DFT results

When neutral Pt on the Ga site in monoclinic Rh6PtGa (space group C2/m, no. 12) (simulation box of 32 atoms) is calculated with optB88-vdW, the density of electronic states g(E) within roughly 0.4 eV on either side of the Fermi level is 1.293 states/eV per atom.